DFT results

Calculations on orthorhombic Ir₅Re in Cmmm ((001)-plane biaxial strain: +3%, cell clamped out of plane) with DFT-LDA yield a density of states within about 0.2 eV of the Fermi energy of 0.841 states/eV per atom, an elastic strain energy of 64.52 meV per atom and a mean in-plane stress (negative in compression) of 23.03 GPa. With PET-OMAD-S (machine-learned potential), we obtain for Sc2S2Te in Immm a formation energy of -1.71 eV/atom. With hybrid DFT (HSE06), we obtain for rhombohedral AlBa₂Mg₃ in R3̄m a B0 of 26 GPa. With hybrid DFT (HSE06), we obtain for 211 MAX phase AlCZr₂ (remark: without LO-TO splitting) a maximum zone-center phonon frequency (no LO-TO splitting) of 588 cm⁻¹. Calculations on cubic Br₃Ca₃Sb in Pm3̄m with G0W0+BSE yield a 589 nm refractive index with excitonic contributions included of 2.199. With DFT (PBEsol), we obtain for tetragonal AgCu₂SbTe₄ in I4̄2m (pressurized to 4 GPa) a cell volume per atom of 26.9 A^3/atom. Calculations on rhombohedral BiMg₂S in R3̄m with AM05 yield a density of states within about 0.2 eV of the Fermi energy of 0.227 states/eV per atom and a mean Fermi speed of 8.979 10⁵ m/s. Calculations on Zr3Te2Se in R32 with DFT (r2SCAN) yield a cell parameter a of 6.472 angstrom, a unit-cell edge length c of 11.38 angstrom, a density of 7.336 g cm⁻³ and a mean nearest-neighbour distance of 2.854 angstrom. Calculations on PbClBr in P4/nmm with DFT (r2SCAN) yield a cell volume per atom of 31.0 A^3/atom. With r2SCAN+rVV10, we obtain for trigonal Mg₂O₄Ti in P3̄m1 a computed min. direct gap of 4.967 eV. Calculations on hexagonal AlCaCu in P6̄2m with PET-OMat-S (machine-learned potential) (remark: without LO-TO splitting) yield a maximum zone-center phonon frequency (no LO-TO splitting) of 264 cm⁻¹. Calculations on rhombohedral BrHOTh in R3̄m (lattice parameters set to ThOHCl values) with r2SCAN+D3(BJ) yield a computed electronic band gap of 3.44 eV. With DFT (r2SCAN), we obtain for tetragonal MoNbPd in P4/nmm a formation energy of -0.21 eV/atom. With HSE12+SOC, we obtain for NiRhAl2 in P3m1 a density of states within about 0.2 eV of the Fermi energy of 0.366 states/eV per atom and a mean Fermi speed of 5.960 10⁵ m/s. With DFT (PBEsol), we obtain for Zr3Al in Pmmn an electron-phonon coupling strength λ of 0.634 and an average distance an electron travels between collisions at room temperature of 2.130 nm. Calculations on tetragonal InMgRh₂ in P4/mmm with DFT (PBEsol) yield a density of states within about 0.2 eV of the Fermi energy of 0.329 states/eV per atom, a mean Fermi speed of 6.351 10⁵ m/s, a G_VRH of 79.10 GPa, a Hill-averaged Young's modulus of 201.6 GPa, a c11 of 226.9 GPa and a c12 of 112.0 GPa.